the surface reaction COOH_ads → CO_ads + OH_ads over Ir(211) was studied in harmonic transition-state theory on RPBE//rev-vdW-DF2, where its log10 k$_{fwd}$ (s⁻¹) at 200 °C equals 9.5, its log10 k$_{fwd}$ (s⁻¹) at 300 °C equals 10.2, its log10 k$_{fwd}$ (s⁻¹) at 400 °C equals 10.7 and its log10(k$_{rev}$/s⁻¹) at 300 °C, per site at unit coverages equals -0.2.

Within harmonic transition-state theory on r2SCAN+rVV10//rev-vdW-DF2, the reaction Ru(cymene)(chd)* → Ru(cyclo[CH2CHCHCHCHCH])(cymene)* + H* on Ru(0001) precovered with 0.6 cymene per nm² (1.59 nm² cell, chd: 1,3-cyclohexadiene, cymene: p-cymene) (remark: the same calculation in rev-vdW-DF2 missed its lab check on clean surfaces' barriers; may be too fast, as any rise to the separated fragments isn't counted) is found to have a log10 k$_{fwd}$ (s⁻¹) at 200 °C of 3.2, a log10 k$_{fwd}$ (s⁻¹) at 300 °C of 5.0 and a log10 k$_{fwd}$ (s⁻¹) at 400 °C of 6.2.

the reaction BH$_{3}$* + Cl* → BH$_{2}$* + HCl* on the Mo(321) surface was studied in harmonic transition-state theory on optB88-vdW//rev-vdW-DF2 (remark: the same calculation in rev-vdW-DF2 missed its lab check on barriers; the barrier may be too low, as DFT didn't follow the whole path), where its log10 k$_{fwd}$ (s⁻¹ per site, unit coverages) at 200 °C equals -15.7, its log10 k$_{fwd}$ (s⁻¹ per site, unit coverages) at 300 °C equals -10.3, its log10 k$_{fwd}$ (s⁻¹ per site, unit coverages) at 400 °C equals -6.5 and its log10(k$_{rev}$/s⁻¹) at 300 °C, per site at unit coverages equals 7.6.

Within harmonic transition-state theory on RPBE//rev-vdW-DF2, the reaction Al(dmap)(CH3)2* → Al(dmap)(CH3)* + CH3* on Al/Ni-terminated NiAl(110) (dmap: 1-dimethylamino-2-propoxide) (remark: the reactant is unbound in this method, so this means little) is found to have a log10 k$_{fwd}$ (s⁻¹) at 200 °C of 8.0, a log10 k$_{fwd}$ (s⁻¹) at 300 °C of 8.7 and a log10 k$_{fwd}$ (s⁻¹) at 400 °C of 9.2.

Within harmonic transition-state theory on rev-vdW-DF2, the fragmentation of adsorbed CHOH into CH and OH adspecies on Si-terminated t-WSi$_{2}$(112) (remark: this method missed its lab check on barriers; the surface itself rearranges) is found to have a log10 k$_{fwd}$ (s⁻¹) at 200 °C of 7.3, a log10 k$_{fwd}$ (s⁻¹) at 300 °C of 8.2, a log10 k$_{fwd}$ (s⁻¹) at 400 °C of 8.9 and a log10(k$_{rev}$/s⁻¹) at 300 °C, per site at unit coverages of -9.2.

Within harmonic transition-state theory on RPBE//rev-vdW-DF2, *Al(CH$_{3}$)$_{2}$Cl → *Al(CH$_{3}$)$_{2}$ + *Cl on Al$_{3}$Ta(110) (Al-terminated) (remark: the saddle is mainly another motion than the bond's breaking) is found to have a log10 k$_{fwd}$ (s⁻¹) at 200 °C of 7.6, a log10 k$_{fwd}$ (s⁻¹) at 300 °C of 8.5, a log10 k$_{fwd}$ (s⁻¹) at 400 °C of 9.2, a log10(k$_{rev}$/s⁻¹) at 300 °C, per site at unit coverages of 10.4 and a log10 γ at 300 °C, γ = reaction probability per gas-surface collision of -4.5.

scission of chemisorbed SiHOH into adsorbed SiOH and adsorbed H on CsCl-type RuSi(110) with Ru/Si termination was studied in harmonic transition-state theory on optB88-vdW//rev-vdW-DF2 (remark: the same calculation in rev-vdW-DF2 missed its lab check on barriers), where its log10 k$_{fwd}$ (s⁻¹) at 200 °C equals 7.2, its log10 k$_{fwd}$ (s⁻¹) at 300 °C equals 8.2, its log10 k$_{fwd}$ (s⁻¹) at 400 °C equals 9.0 and its log10(k$_{rev}$/s⁻¹) at 300 °C, per site at unit coverages equals 7.0.

Within harmonic transition-state theory on optB88-vdW//rev-vdW-DF2, the dissociation of cyclo[C(CH$_{3}$)(SiCl$_{3}$)CHCHCHCH]* into cyclo[C(CH$_{3}$)(SiCl$_{2}$)CHCHCHCH]* and Cl* on the Si-terminated PtSi(011) surface (axes b < a < c) (remark: the same calculation in rev-vdW-DF2 missed its lab check on barriers) is found to have a log10 k$_{fwd}$ (s⁻¹) at 200 °C of 1.0, a log10 k$_{fwd}$ (s⁻¹) at 300 °C of 3.3, a log10 k$_{fwd}$ (s⁻¹) at 400 °C of 4.8, a log10(k$_{rev}$/s⁻¹) at 300 °C, per site at unit coverages of -8.9 and a log10 γ at 300 °C, γ = reaction probability per gas-surface collision of -0.7.

the CH2CHC(O)CHCHC + O → CH2CHC(O)CHCC + OH reaction with all species adsorbed on Rh(211) was studied in harmonic transition-state theory on rev-vdW-DF2 (remark: this method missed its lab check on barriers), where its log10 k$_{fwd}$ (s⁻¹ per site, unit coverages) at 200 °C equals 1.1, its log10 k$_{fwd}$ (s⁻¹ per site, unit coverages) at 300 °C equals 3.2, its log10 k$_{fwd}$ (s⁻¹ per site, unit coverages) at 400 °C equals 4.7 and its log10(k$_{rev}$/s⁻¹) at 300 °C, per site at unit coverages equals 2.1.

Within harmonic transition-state theory on rev-vdW-DF2, the reaction TiCl* → Ti* + Cl* on Si/Ti-terminated C54-TiSi2(131) (axes a < b < c) (remark: this method missed its lab check on barriers) is found to have a log10 k$_{fwd}$ (s⁻¹) at 200 °C of 3.6, a log10 k$_{fwd}$ (s⁻¹) at 300 °C of 5.2, a log10 k$_{fwd}$ (s⁻¹) at 400 °C of 6.2 and a log10(k$_{rev}$/s⁻¹) at 300 °C, per site at unit coverages of 10.5.

the reaction CoCp(CO)2* → CoCp(CO)* + CO* on Co/Si-terminated CoSi(100) was studied in harmonic transition-state theory on RPBE//rev-vdW-DF2, where its log10 k$_{fwd}$ (s⁻¹) at 200 °C equals 7.5, its log10 k$_{fwd}$ (s⁻¹) at 300 °C equals 8.4, its log10 k$_{fwd}$ (s⁻¹) at 400 °C equals 9.0, its log10(k$_{rev}$/s⁻¹) at 300 °C, per site at unit coverages equals -2.3 and its log10 γ at 300 °C, γ = reaction probability per gas-surface collision equals -3.4.

Within harmonic transition-state theory on optB88-vdW//rev-vdW-DF2, the reaction Al(C2H5)F* → Al(C2H5)* + F* on Al-terminated γ-TiAl(110) (remark: the same calculation in rev-vdW-DF2 missed its lab check on barriers) is found to have a log10 k$_{fwd}$ (s⁻¹) at 200 °C of 8.8, a log10 k$_{fwd}$ (s⁻¹) at 300 °C of 9.5, a log10 k$_{fwd}$ (s⁻¹) at 400 °C of 10.1 and a log10(k$_{rev}$/s⁻¹) at 300 °C, per site at unit coverages of 11.9.

RhF$_{5}$(ads) → RhF$_{4}$(ads) + F(ads) on RhAl(110) with mixed Al/Rh termination was studied in harmonic transition-state theory on RPBE//rev-vdW-DF2, where its log10 k$_{fwd}$ (s⁻¹) at 200 °C equals 12.2, its log10 k$_{fwd}$ (s⁻¹) at 300 °C equals 12.2, its log10 k$_{fwd}$ (s⁻¹) at 400 °C equals 12.3 and its log10(k$_{rev}$/s⁻¹) at 300 °C, per site at unit coverages equals 0.6.

Within harmonic transition-state theory on RPBE//rev-vdW-DF2, the reaction C2H4* → CH2CH* + H* on Ni(111) is found to have a log10 k$_{fwd}$ (s⁻¹) at 200 °C of 6.9, a log10 k$_{fwd}$ (s⁻¹) at 300 °C of 7.9, a log10 k$_{fwd}$ (s⁻¹) at 400 °C of 8.7, a log10(k$_{rev}$/s⁻¹) at 300 °C, per site at unit coverages of 8.4 and a log10 γ at 300 °C, γ = reaction probability per gas-surface collision of -6.6.

SiH$_{2}$I$_{2}$(ads) → SiHI$_{2}$(ads) + H(ads) on hexagonal MoSi$_{2}$(10$\bar{1}$1) (Si termination) was studied in harmonic transition-state theory on rev-vdW-DF2 (remark: this method missed its lab check on barriers; the saddle is mainly another motion than the bond's breaking; further bonds break past the saddle), where its log10 k$_{fwd}$ (s⁻¹) at 200 °C equals 10.5, its log10 k$_{fwd}$ (s⁻¹) at 300 °C equals 10.8, its log10 k$_{fwd}$ (s⁻¹) at 400 °C equals 11.0 and its log10 γ at 300 °C, γ = reaction probability per gas-surface collision equals -0.8.

the reaction Ti(NH2)Cl3* → Ti(HCl)(NH)Cl2* on N/Ti-terminated TiN(100) was studied in harmonic transition-state theory on r2SCAN+rVV10//rev-vdW-DF2 (remark: the same calculation in rev-vdW-DF2 missed its lab check on barriers), where its log10 k$_{fwd}$ (s⁻¹) at 200 °C equals -15.0, its log10 k$_{fwd}$ (s⁻¹) at 300 °C equals -9.7, its log10 k$_{fwd}$ (s⁻¹) at 400 °C equals -5.9 and its base-10 logarithm of the reverse reaction rate constant in s⁻¹ at 300 °C equals 10.9.

Al(N(CH$_{3}$)$_{2}$)2Br* → Al(N(CH$_{3}$)$_{2}$)2* + Br* on the Al-terminated Al$_{3}$Ti(110) surface was studied in harmonic transition-state theory on r2SCAN+rVV10//rev-vdW-DF2 (remark: the same calculation in rev-vdW-DF2 missed its lab check on barriers), where its log10 k$_{fwd}$ (s⁻¹) at 200 °C equals 8.8, its log10 k$_{fwd}$ (s⁻¹) at 300 °C equals 9.5, its log10 k$_{fwd}$ (s⁻¹) at 400 °C equals 10.0, its log10(k$_{rev}$/s⁻¹) at 300 °C, per site at unit coverages equals 11.0 and its log10 γ at 300 °C, γ = reaction probability per gas-surface collision equals 0.0.

the reaction Al(EtCp)I2* → AlI2* + (EtCp)* on Al/Co-terminated CoAl(110) was studied in harmonic transition-state theory on RPBE//rev-vdW-DF2 (remark: a bond is so stretched that an adsorbate may be little more than its pieces; the program warned about an electronic state; the barrier may be far too high, as the path may not begin at the reactant's lowest pose), where its log10 k$_{fwd}$ (s⁻¹) at 200 °C equals -1.0, its log10 k$_{fwd}$ (s⁻¹) at 300 °C equals 1.6, its log10 k$_{fwd}$ (s⁻¹) at 400 °C equals 3.4 and its log10(k$_{rev}$/s⁻¹) at 300 °C, per site at unit coverages equals -1.6.

Within harmonic transition-state theory on RPBE//rev-vdW-DF2, F–H bond cleavage in adsorbed HF, leaving F* and H*, on IrAl(110) with mixed Al/Ir termination is found to have a log10 k$_{fwd}$ (s⁻¹) at 200 °C of 12.1, a log10 k$_{fwd}$ (s⁻¹) at 300 °C of 12.1, a log10 k$_{fwd}$ (s⁻¹) at 400 °C of 12.1, a log10(k$_{rev}$/s⁻¹) at 300 °C, per site at unit coverages of 3.3 and a log10 γ at 300 °C, γ = reaction probability per gas-surface collision of -2.6.

the reaction AlH2(CH3)* → AlH2* + CH3* on Al-terminated RuAl(100) was studied in harmonic transition-state theory on rev-vdW-DF2 (remark: this method missed its lab check on barriers), where its log10 k$_{fwd}$ (s⁻¹) at 200 °C equals 0.5, its log10 k$_{fwd}$ (s⁻¹) at 300 °C equals 2.6, its log10 k$_{fwd}$ (s⁻¹) at 400 °C equals 4.1, its log10(k$_{rev}$/s⁻¹) at 300 °C, per site at unit coverages equals 6.0 and its log10 γ at 300 °C, γ = reaction probability per gas-surface collision equals 0.0.

Within harmonic transition-state theory on optB88-vdW//rev-vdW-DF2, the reaction Al(CH3CH(CH2)CH3)(N(CH3)2)* → Al(CH3CH(CH2)CH3)* + N(CH3)2* on Al/Sc-terminated Al3Sc(111) (remark: the same calculation in rev-vdW-DF2 missed its lab check on barriers) is found to have a log10 k$_{fwd}$ (s⁻¹) at 200 °C of 5.8, a log10 k$_{fwd}$ (s⁻¹) at 300 °C of 7.1, a log10 k$_{fwd}$ (s⁻¹) at 400 °C of 8.0 and a log10(k$_{rev}$/s⁻¹) at 300 °C, per site at unit coverages of 10.3.